Within scalar-relativistic PBE0, a pair of neutral Re and Tl atoms in vacuum (lowest electronic state found, classical scattering by the repulsive part of the potential, by centre-of-mass energy) (remark: not checked against measurements) is found to have a momentum-transfer cross section (at 100 eV) of 5.95 Å², a momentum-transfer cross section (at 300 eV) of 3.88 Å², a momentum-transfer cross section (at 1000 eV) of 2.29 Å² and a momentum-transfer cross section (at 3000 eV) of 1.34 Å².